According to r²SCAN, monoclinic niobium palladium telluride NbPd2Te3(10-1) surface (space group P21/m, monoclinic) has an adsorption energy of SH by r2SCAN of 0.61 eV.